Q: What does ωB97M-V/C-PCM//B3LYP-D4 give for the aqueous TaO(OH)2-OTaO(OH)2 + HF2⁻ reaction (Ta–O cleavage, Ta2O5 cluster model) (explicit solvation by 3 further H2O, 1 mol dm⁻³ etchant, mechanism in which the metal first coordinates the new ligand) (remark: this method missed its lab check; includes the metal's uptake of water; the metal may hold too few waters; forms with a further bridge, which can be much lower, were left out)?
A: The ΔG of INT3 vs. separated reactants (bond intact, new ligand other than H2O on the metal, 25 °C) is -216.1 kJ mol⁻¹, the ΔG_TS4 relative to the sum of the isolated reactants (transfer of 2 H, T = 25 °C) is -155.0 kJ mol⁻¹, the ΔG_INT4 relative to infinitely separated reactants (bond unbroken, new group other than water bound to the metal), 25 °C is -188.4 kJ mol⁻¹, the G(TS5, Ta–O cleavage) − G(separated reactants) at 25 °C is -135.0 kJ mol⁻¹ and the Gibbs free energy of the product complex relative to the separated reactants at 25 °C is -191.7 kJ mol⁻¹.

Task: estimate the PBE0-D3(BJ)/SMD//B3LYP-D4 result for Si–N bond cleavage in the silicon nitride cluster model Si(NHSiH3)F2-NHSiH3 by F⁻ with NH4⁺ in aqueous solution (explicit solvation by 3 extra waters, 1 molar etchant in preassociated form, associative channel) (remark: this method missed its lab check).
Answer: Gibbs free energy of the third intermediate (adduct) relative to the separated reactants at 25 °C 31.7 kJ mol⁻¹, Gibbs free energy of the fourth transition state (Si-N bond cleavage) relative to the separated reactants at 25 °C 44.8 kJ mol⁻¹ and Gibbs free energy of the product complex relative to the separated reactants at 25 °C -30.0 kJ mol⁻¹

Q: What does ωB97M-V/C-PCM//B3LYP-D4 give for the aqueous cleavage of the Sc-O bond of ScF2(H2O)-OSc(OH)2(H2O) (a cluster model of Sc2O3) by HF2⁻ (3 further explicit waters, etchant at 1 mol/L, a path on which the metal first binds the new group) (remark: this method missed its lab check; includes the metal's uptake of water; the metal may hold too few waters; forms with a further bridge, which can be much lower, were left out)?
A: The ΔG of INT3 vs. separated reactants (bond intact, new ligand other than H2O on the metal, 25 °C) is -152.3 kJ mol⁻¹, the Gibbs free energy of the fourth transition state (Sc-O bond cleavage) relative to the separated reactants at 25 °C is -136.4 kJ mol⁻¹ and the Gibbs free energy of the product complex relative to the separated reactants at 25 °C is -174.5 kJ mol⁻¹.